First-principles data

| Compound | Space group | Case | Method | Remark | Result | experiment |
|---|---|---|---|---|---|---|
| orthorhombic Mg3Ag3Zn2 | Immm | (100) slab, slab thickness = 8.3 Å | DFT (PBEsol) | doubtful | density of states N(E) averaged over approximately E_F ± 0.2 eV 0.238 states/eV per atom | - |
| beta-Nb2C | - | (10-10) slab, slab thickness = 15.6 Å | DFT (PBEsol) | - | electron work function 3.66 eV | - |
| bcc V | - | (11-20) slab, slab thickness = 10.7 Å | rev-vdW-DF2 | doubtful: it includes the strain energy of another functional's geometry | surface energy γ 2.63 J m⁻² | V (bcc, Im-3m): mean surface energy = 2.5 J/m² |
| monoclinic Ti5Nb3C2N6 | Pm | neutral Nb vacancy (VNb) (next to 1 C and 5 N), supercell of 32 atoms | TASK | - | density of states N(E) averaged over approximately E_F ± 0.4 eV 0.336 states/eV per atom | - |